Calculated properties

Calculations on YNiAl (space group P-62m) (r2SCAN structure) with r2SCAN + Boltzmann transport with a constant mean free path (remark: not checked against measurements) yield a three-axis average of the transverse orbital MR at a field-mean free path product of 100 T nm of 2.2 %, a three-axis average of the transverse orbital MR at a field-mean free path product of 1000 T nm of 56 %, a longitudinal orbital MR ratio [ρ(B) − ρ(0)]/ρ(0) at Bℓ = 100 T nm, three-axis mean of 1.2 % and a longitudinal orbital MR ratio [ρ(B) − ρ(0)]/ρ(0) at Bℓ = 1000 T nm, three-axis mean of 26 %.
Calculations on the reaction H(g) + Cl* → HCl(g) (abstraction by a radical) at a surface Ge atom on chlorine-passivated germanium (110) surface (periodic surface cell, 1.36 nm²) with HSE06-D3(BJ)//r2SCAN+rVV10 with a ωB97M-V cluster correction (remark: r2SCAN+rVV10 missed its lab check on barriers; includes the strain of a crowded layer) yield an activation barrier relative to the adsorbed state of 0.20 eV and a transition state energy with respect to the isolated reactants of 0.23 eV.
With HSE06 ΔSCF on r2SCAN+rVV10 geometries, we obtain for a surface Si atom (bonded to 3 Si, and to C of the adsorbate; 0.4 Å below the adsorbate-free surface's top heavy atom) beside intact adsorbed acetone on clean Si(100)-p(2×2) surface with asymmetric dimers (θ = 0.85 nm⁻²) a Si 2p3/2 binding energy (referenced to the vacuum level of the adsorbate-free surface, calibrated to one measured line) of 104.26 eV and an EB(Si 2p3/2) − EB(substrate Si 2p3/2) of -0.03 eV.
Calculations on one Ru atom on free-standing graphene with a divacancy whose 4 rim atoms are replaced by N (at the transition state for passing through) with r2SCAN+rVV10 yield an out-of-plane distance from the centre plane of the sheet of 0.00 angstrom, a net atomic charge of Ru from Bader analysis of 1.17 e, a Hirshfeld magnetic moment of Ru of 1.67 μ_B, a total magnetic moment of 2 μ_B, a minimum Ru–N distance of 1.95 angstrom and a sheet deformation energy of 0.83 eV.
Calculations on the cleavage of the Si–N bond of the silicon nitride cluster model Si(NH2)3-NH2 by H2SO4 in aqueous solution (3 extra explicit H2O, [preassociated etchant] = 1 M, associative alternative to the lowest-energy path found) with r2SCAN-D4/SMD//B3LYP-D4 (remark: this method missed its lab check; ωB97M-V's Si-N barriers are far below those from measured etch rates) yield an overall free-energy barrier ΔG‡ (25 °C, largest climb from the reactants or any earlier minimum) of 38.5 kJ/mol.
With GGA-PBEsol, we obtain for wz-GaN:Ca,Hf with 4.17% Ca and 4.17% Hf as percentages of all cation sites (zero stress, one Ga44Ca2Hf2N48 special quasirandom structure (SQS)) (remark: not checked against measurements) a lattice parameter a of 3.223 angstrom and a c-axis length of 5.213 angstrom.
With PBEsol on r2SCAN geometries, we obtain for dissolved W in IrO2 (space group P42/mnm) (rich limits set by the pure elements or spontaneous vacancies, ignoring other compounds) (remark: not checked against measurements) an equilibrium Ea for interstitial diffusion from the ground-state site, Ir-rich of 6.89 eV and an equilibrium Ea for interstitial diffusion from the ground-state site, O-rich of 9.54 eV.
Calculations on a freestanding [100]-oriented nanowire, 0.46 nm in diameter, of Ag (space group Fm-3m) (4-atom repeat unit, axial transport at 300 K) with PBEsol + non-self-consistent spin-orbit coupling on rescaled r2SCAN geometries (remark: not checked against measurements) yield a ballistic conductance Gb with EF shifted by -0.2 eV of 2.97 G₀, a ballistic conductance Gb with EF shifted by -0.1 eV of 3.00 G₀, a ballistic conductance Gb with EF shifted by +0.1 eV of 3.01 G₀ and a ballistic conductance Gb with EF shifted by +0.2 eV of 3.03 G₀.
Calculations on I substituting for one Al atom in the top layer of Al/Rh-terminated RhAl(110) (I shifts off the site during geometry optimization) with r2SCAN+rVV10 on rescaled rev-vdW-DF2 geometries (remark: the same calculation in rev-vdW-DF2 missed its lab check on pure metals) yield an I-for-Al substitutional energy with μ(I) = E(HI, gas) − ½E(H2, gas) and μ(Al) = E(solid Al) per atom of 0.55 eV and an impurity segregation energy, E(this site) − E(same site type 4.3 Å deep) of -6.32 eV.
With RPBE//rev-vdW-DF2, we obtain for the reaction Ti(NH3)I3* → Ti(NH2)I3* + H* on N/Ti-terminated TiN(100) a barrier height from the adsorbed reactant to the transition state of 0.60 eV.
With r²SCAN, we obtain for an antimony dopant on an indium site in bixbyite In2O3 (In(S6) site, q = +2) a radial distance R of the 6 nearest O atoms from Sb of 2.01 angstrom and a longitudinal force constant ΦL(Sb–O) for the 6 O atoms nearest to Sb of 9.1 eV/Å².
With r²SCAN, we obtain for an O atom (bonded to 3 In and 1 Zn; 2.66 Å from the defect) at interstitial H (charge -1; as H on metal; nearest metals Zn at 1.7 Å, In at 1.9 Å, Zn at 2.6 Å, Zn at 3.4 Å and Ga at 3.4 Å) in am-InGaZnO4 (remark: not checked against measurements; a learned potential made the glass; usually not the lowest form at this charge; without the cell's charged background, about 0.2 eV higher per unit of positive charge; with the core hole its sign may differ) an initial-state contribution to the O 1s binding energy shift from the average over O atoms in the defect-free film of 0.13 eV and an initial-state chemical shift of the O 1s XPS binding energy from the same atom's defect-free value of 0.04 eV.
With HSE06 on r2SCAN+rVV10 geometries, we obtain for Sr-doped polar orthorhombic ZrO2 (Pca2₁) with Sr on 3.12% of cation sites and charge-compensating vacancies on 1.56% of O sites ((001) thin film, -3% epitaxial strain, one Zr31SrO63 SQS supercell, lowest unconstrained path found for ferroelectric switching of 32 f.u.) a theoretical VBM–CBM gap (at the transition state) of 5.24 eV.
With ωB97M-V without VV10//ωB97X-D3(BJ), we obtain for gaseous Mo(CO)2(NO) (name: dicarbonyl(nitrosyl)molybdenum) a μ of 5.20 D.
With PBEsol ΔSCF on r2SCAN+rVV10 geometries, we obtain for a surface C atom (bonded to 3 H, and to C of the adsorbate; 1.1 Å below the adsorbate-free surface's top heavy atom) beside reacted acetylacetone (enol) (turned into C6H11O2 (with CH3 from the slab, on Si)) on α-cristobalite SiO2(101) with 2.4 OSiMe3 and 2.4 OH per nm² (coverage 0.61 per nm²) (remark: its lab check passed, but had no case like this; one of several forms of this termination; other products may be lower) a C 1s binding energy (referenced to the vacuum level of the adsorbate-free surface, calibrated to one measured line) of 289.11 eV.
With r2SCAN ΔSCF on r2SCAN+rVV10 geometries, we obtain for a Hf atom (in C6H18HfN3; bonded to 3 N, and to Si of the surface) of the adsorbed product of the step Si-H* + Hf(NMe2)4 → Si-Hf(NMe2)3* + HNMe2 on H/Si0.5Ge0.5(100)-(2×1) with two H per dimer, one on each atom (θ = 0.82 nm⁻²) (remark: its lab check passed, but had no case like this; one random arrangement of the alloy; its calibration, in a metal, may not carry over; the product may have lower forms; less sure for a transition metal in a compound) a Hf 4f7/2 binding energy (referenced to the vacuum level of the adsorbate-free surface, calibrated to one measured line) of 20.02 eV.
Calculations on an unsupported (110) film with a thickness of 0.63 nm, made of AlRu (space group Pm-3m) (slab of 3 atomic layers, ordered N adlayer (7.9 atoms/nm²) on the top surface) with PBEsol on rescaled r2SCAN geometries yield a N(EF) per atom of the conductor of 0.706 states/(eV atom).
With CCSD(T)//ωB97X-D3(BJ), we obtain for the gas-phase dissociative ionization e⁻ + Al(iBu)2 → Al(iBu)⁺ + iBu + 2 e⁻ (remark: not checked against measurements) a 0 K thermochemical threshold energy of 9.07 eV.
Calculations on gaseous Ir(MeCp)(C2H4)2 (name: bis(ethylene)(methylcyclopentadienyl)iridium) with ωB97M-V//ωB97X-D3(BJ) (remark: not checked against measurements; the ion is at best metastable) yield an adiabatic electron affinity of -0.64 eV and a VDE (anion) of 0.36 eV.
Calculations on Si (Fd-3m) with Sn on 3.12% of the Si sites (1.5×10²¹ cm⁻³) (periodic array of neutral dopants, at the undoped r2SCAN lattice, no spin-orbit coupling) with HSE06 on r2SCAN geometries (remark: not checked against measurements) yield a free carriers per dopant in the host bands of 0.00, a theoretical band gap Eg of the undoped host of 1.142 eV and a theoretical occupied–unoccupied gap of the doped cell on the sampled k-grid of 1.072 eV.
With ωB97X-D3(BJ), we obtain for the gas-phase insertion MoOCl4 + SiF2 → MoO(SiClF2)Cl3 a S(products) − S(reactants) at 298 K and 1 bar of -165.2 J/(mol K) and a zero-point energy difference (products minus reactants) of 8.0 kJ/mol.
Calculations on the aqueous equilibrium [VOF(OH)2] + HF + H2O ⇌ [VOF2(OH)(H2O)2] with r2SCAN-D4/SMD//B3LYP-D4 with 12 explicit outer waters (remark: not checked against measurements, and ωB97M-V/SMD's mean absolute error on binding constants is 1.8 log units; a species often fell apart among outer waters; a species may have a lower form) yield a log10 equilibrium constant (25 °C) of -0.7.
Calculations on a silicon dopant on a nitrogen site in w-AlN (spin-polarized, total moment 1 μB at charge state +4 and 2 μB at charge state +3) with HSE (remark: it has rearranged away from the named sites; one charge is never the lowest (negative U); an unsure charge correction; one vibration describes it poorly; such values missed their lab check) yield a dimensionless Huang–Rhys coupling constant S for the defect relaxing in charge state +4 from its charge +3 geometry of 27, an effective phonon energy at charge +4, +4/+3 configuration coordinate of 43 meV, a dimensionless Huang–Rhys coupling constant S for the defect relaxing in charge state +3 from its charge +4 geometry of 54, an effective phonon energy at charge +3, +4/+3 configuration coordinate of 34 meV and an emission linewidth at 0 K for electron capture by the +4 charge state of 0.47 eV.
With harmonic transition-state theory on r2SCAN+rVV10//rev-vdW-DF2, we obtain for the splitting of SiH3SiH* into SiH3* and SiH* on the NiSi2(111) surface with silicon as the outermost layer (remark: the same calculation in rev-vdW-DF2 missed its lab check on barriers) a log10(k1/s⁻¹), forward step, T = 200 °C of 9.7, a log10(k1/s⁻¹), forward step, T = 300 °C of 10.2, a log10(k1/s⁻¹), forward step, T = 400 °C of 10.6 and a log10(k_rev/s⁻¹) at 300 °C, per site at unit coverages of 7.2.
Calculations on gaseous LuO⁻ (singlet, anion of: lutetium monoxide) with ωB97X-D3(BJ) yield a Hirshfeld partial charge on lutetium of -0.28 e and a Hirshfeld partial charge on oxygen of -0.72 e.
With r²SCAN, we obtain for H at a vacancy trap on the C sublattice of CMo (space group P-6m2) (H coordinated by 6 Mo and 8 C) a q_Bader(H) of -0.47 e and a V_Bader(H) of 5.0 Å3.
With r²SCAN, we obtain for a sulfur interstitial in Al3Sc (space group Pm-3m) (preferred site, S with 5 neighboring Al, host Al displaced from regular lattice positions) (remark: rough, from a coarse k-mesh) a defect relaxation volume of 22.4 Å3.
Calculations on W (space group Im-3m) (stretched along [100] with all other stress components relaxed to a constant 8 GPa hydrostatic pressure, stress and strain in excess of their hydrostatic values) with r²SCAN yield a volume change at 15% tensile strain of 4.9 % and a volume change at 17.5% tensile strain of 5.1 %.
With r2SCAN+rVV10, we obtain for one CO2 molecule in amorphous hydrogenated silicon carbonitride (a-SiCN:H) containing 21 at.% hydrogen (Si46N32C26H28 model) (lowest-energy site in one cell, centered 2.24 Å from the nearest atom of the pristine glass, shortest contact O–H 2.27 Å) (remark: not checked against measurements; the glass is a bond-switching model; bonds of the glass change; for the intact gas, which may also react with the glass; counted from a lower form of the glass) a dissolution energy (referenced to the free gas, negative if favorable) of -0.45 eV and a ZPE correction to E_sol of 0.02 eV.
Calculations on the gas-phase dissociative electron attachment e⁻ + NHiPr → NiPr + H⁻ (parent molecule: isopropylaminyl radical) with PBE0-D3(BJ)//ωB97X-D3(BJ) (remark: not checked against measurements) yield a 0 K thermochemical threshold energy of 2.97 eV.
Calculations on the reaction O-H* + Hf(NMe2)4 → O-Hf(NMe2)3* + HNMe2 (Hf(NMe2)4 = tetrakis(dimethylamido)hafnium) on amorphous Ta2O5 film surface with an areal OH density of 4.7/nm² (supercell area 1.27 nm², p_gas = 10 Pa) with transition-state theory on optB88-vdW//r2SCAN+rVV10 (remark: not checked against measurements; an upper limit; one patch of a glass that a learned potential made; the slab has a lower form; with estimated vibrations) yield an Ea for desorption of the gaseous product (Arrhenius, 250 °C) of 0.59 eV and a log10 of the desorption rate constant of the gaseous product in s⁻¹ at 250 °C of 12.6.
With PBEsol (partly with r2SCAN force constants) + T-matrix and Boltzmann transport, we obtain for Ge on Si's site in β-Si3N4 (space group P63/m) (charge -2, Ge relaxed off the site, like an interstitial beside a vacancy, no free-carrier scattering, averaged over directions) (remark: the same calculation in r2SCAN missed its lab check on dopants that give free carriers; the defect's scattering is probably a little low; may not be converged in the phonon mesh; rough, as it's largely extrapolated to long waves; this method makes the pure crystal's conductivity far too high) a kL (300 K, defect conc. 1e21 cm⁻³) of 24.4 W/mK.